{"compound": "ZrCu4Zn", "space_group": "F-43m", "method": "DFT-r2SCAN", "shear modulus [GPa]": 65, "Young's modulus [GPa]": 171}
{"compound": "PtTi8Ge16O47", "space_group": "P1", "method": "DFT-HSE06", "formation energy [eV per atom]": -2.1}